Computed values

With HSE06 hybrid DFT, we obtain for the (1 0 0) surface of Cs₂GeI₄ in I4/mmm, #139 (14.5 Å slab) an E_vac − E_CBM of 3.5 eV.
With r2SCAN meta-GGA, we obtain for the (0 1 0) surface of Cs₂SiH₂F₄ in C2/m, #12 (8.8 Å slab) a film thickness measured between the outermost atomic centers of 8.258 angstrom and a shortest interatomic distance d_min of 1.517 angstrom.
Calculations on Pd₃CuIr₄ in C222, #21 with HSE06 hybrid DFT yield a formation energy per atom of 0.1 eV/atom.
With HSE06 hybrid DFT, we obtain for the (101̄0) surface of Al₃MnY₃Ge₂ in P6̄2m, #189 (11.9 Å slab) (remark: not the ground state) a mean density of states in a window of roughly ±0.2 eV centred on E_F of 0.338 states/eV per atom, a DOS spin polarization near E_F of -35.00 % and a largest atomic spin magnetic moment of 3.757 Bohr magnetons.
Calculations on Au replacing Cu (Au_{Cu}) in Cu₂Ag₃ in I4/mmm, #139 (1 out of 10) with r2SCAN meta-GGA yield a lattice parameter a of 2.833 angstrom, a cell length c of 18.98 angstrom, an avg. dopant–NN distance (12 neighbors) of 2.743 angstrom and a per-atom volume change ΔV/V_0 of 1.824 %.
With SOGGA, we obtain for Pd₂TiSc in P4/mmm, #123 (remark: doubtful: it includes the strain energy of another functional's geometry) a formation energy per atom of -0.6 eV/atom.
Calculations on Ni₅Rh₂Ir in I4/mmm, #139 with PBEsol+DMFT yield a maximum dynamically screened moment of a d shell in the paramagnetic state of 0.370 Bohr magnetons, a largest instantaneous d-shell magnetic moment of 1.249 Bohr magnetons and a mass enhancement m*/m of 1.724.
Calculations on the (0001) surface of In₆Au₇Sb₂ in P3̄m1, #164 (18.7 Å slab) with r2SCAN meta-GGA yield a mean nearest-neighbor separation of 2.808 angstrom, a film thickness measured between the outermost atomic centers of 16.97 angstrom and a shortest interatomic distance d_min of 2.761 angstrom.